Computed values

Q: What does optB88-vdW//rev-vdW-DF2 give for the reaction CH3OH* → CH3O* + H* on Ir(211) precovered with 1.6 acac per nm² (1.82 nm² cell, acac: acetylacetonate) (remark: the same calculation in rev-vdW-DF2 missed its lab check on clean surfaces' barriers; the layer has a lower arrangement that the search missed; the barrier may be too high, as the path starts above the reactants' lowest state; the search may have missed a lower arrangement of the layer; any barrier to entering the layer is left out)?
A: The transition-state energy referenced to the vapor-phase reactant is -0.22 eV.

Task: estimate the RPBE//rev-vdW-DF2 result for the reaction Sc(MeCp)3* → Sc(cyclo[C(CH2)CHCHCHCH])(MeCp)2* + H* on Al/Sc-terminated Al3Sc(111) precovered with 6.9 CH3 per nm² (surface cell area 2.03 nm²) (remark: the surface itself rearranges; the layer rearranges into a higher form than its reference, and a lower one may exist).
Answer: transition-state energy referenced to the vapor-phase reactant 2.90 eV

Q: What does rev-vdW-DF2 give for the dissociation of adsorbed CH3CH2I into adsorbed C2H5 and I on CH2CHCHCH2-precovered Ru(0001) (2.0 CH2CHCHCH2 per nm²) (surface cell area 1.02 nm²) (remark: this method missed its lab check on clean surfaces' barriers; the barrier may be too low, as DFT didn't follow the whole path; any barrier to entering the layer is left out)?
A: The transition-state energy referenced to the vapor-phase reactant is -1.02 eV.

Task: estimate the r²SCAN+rVV10//rev-vdW-DF2 result for N2H4(ads) → 2 NH2(ads) on Rh(111) with 11.9 preadsorbed F atoms per nm² (surface cell area 1.01 nm²) (remark: the same calculation in rev-vdW-DF2 missed its lab check on clean surfaces' barriers; any barrier to entering the layer is left out; the slab's lower magnetic state isn't used).
Answer: transition-state energy referenced to the vapor-phase reactant -1.26 eV

Q: What does rev-vdW-DF2 give for HCOOH* dissociation to CHOH* + O* on Br/Mo(321) with 6.3 Br atoms/nm² (surface cell area 1.11 nm²) (remark: this method missed its lab check on clean surfaces' barriers; any barrier to entering the layer is left out)?
A: The transition-state energy referenced to the vapor-phase reactant is -0.54 eV.

Task: estimate the RPBE//rev-vdW-DF2 result for SiH3CH3_ad → CH3_ad + SiH3_ad on F-precovered NbSi2(10-12) (Si-term., 16.3 F_ad/nm²) (surface cell area 1.53 nm²) (remark: the layer has a lower arrangement that the search missed; the surface itself rearranges; the layer rearranges into a higher form than its reference, and a lower one may exist; may include a further rebuilding of the surface; a lower path, on which other bonds change too, may exist).
Answer: transition-state energy referenced to the vapor-phase reactant 5.23 eV

Task: estimate the rev-vdW-DF2 result for surface reaction SiH3N(CH3)2* → N(CH3)2* + SiH3* over Si-terminated C54-phase TiSi2(111) pre-covered by 10.3 Cl atoms per square nanometre (surface cell area 1.36 nm²) (remark: this method missed its lab check on clean surfaces' barriers; the layer has a lower arrangement that the search missed; the barrier may be too high, as the path starts above the reactants' lowest state; the surface itself rearranges; counts from the reactant's rearranged layer; the top may be too high, as its layer is in a higher form than the reactant's; may include a further rebuilding of the surface; DFT didn't follow the whole path).
Answer: transition-state energy referenced to the vapor-phase reactant 2.21 eV

Q: What does RPBE//rev-vdW-DF2 give for the reaction Ti(N(CH3)2)2Cl2* → Ti(N(CH3)2)Cl2* + N(CH3)2* on Al-terminated γ-TiAl(110) precovered with 3.7 CH3CH(CH2)CH3 per nm² (surface cell area 1.37 nm²) (remark: the surface itself rearranges; the layer rearranges into a higher form than its reference, and a lower one may exist; may include a further rebuilding of the surface)?
A: The transition-state energy referenced to the vapor-phase reactant is 5.03 eV.

Task: estimate the r²SCAN+rVV10//rev-vdW-DF2 result for the reaction RuCl2(CO)3* → RuCl2(CO)2* + CO* on Ru/Si-terminated CsCl-type RuSi(110) precovered with 14.4 Si per nm² (0.97 nm² cell) (remark: the same calculation in rev-vdW-DF2 missed its lab check on clean surfaces' barriers; the barrier may be too high, as the path starts above the reactants' lowest state; only an estimate, as no saddle converged).
Answer: transition-state energy referenced to the vapor-phase reactant -1.49 eV and change in apparent activation energy relative to the clean surface, both measured from the gas phase 1.41 eV

Q: What does optB88-vdW//rev-vdW-DF2 give for the reaction Al(C2H5)3* → Al(C2H5)2* + C2H5* on Al-terminated RuAl(100) precovered with 5.6 Cl per nm² (1.07 nm² cell) (remark: the same calculation in rev-vdW-DF2 missed its lab check on clean surfaces' barriers; the search may have missed a lower arrangement of the layer; any barrier to entering the layer is left out)?
A: The transition-state energy referenced to the vapor-phase reactant is -1.67 eV.

Task: estimate the RPBE//rev-vdW-DF2 result for the reaction Cu(P(CH3)3)(acac)* → Cu(acac)* + P(CH3)3* on Al-terminated θ-CuAl2(001) precovered with 5.5 CH3 per nm² (1.83 nm² cell, acac: acetylacetonate) (remark: the saddle has no imaginary mode on a rigid slab; the surface itself rearranges; the layer rearranges into a higher form than its reference, and a lower one may exist; further bonds break past the saddle).
Answer: transition-state energy referenced to the vapor-phase reactant 2.43 eV

Task: estimate the RPBE//rev-vdW-DF2 result for the elementary step SiCl4* → SiCl3* + Cl* on tetragonal MoSi2(112) (Si termination) with CO pre-adsorbed at 8.1 per nm² (surface cell area 1.24 nm²) (remark: the layer has a lower arrangement that the search missed; the surface itself rearranges; counts from the reactant's rearranged layer; the top may be too high, as its layer is in a higher form than the reactant's; may include a further rebuilding of the surface).
Answer: transition-state energy referenced to the vapor-phase reactant 1.81 eV and change in apparent activation energy relative to the clean surface, both measured from the gas phase 0.45 eV